Simulation summary

Sn(CH3)2(OH)-OSn(OH)2CH3(aq), starting species, no attack yet on the dash-marked bond / B3LYP-D4/C-PCM / Sn-O distance (bond to the leaving group): 2.024 Å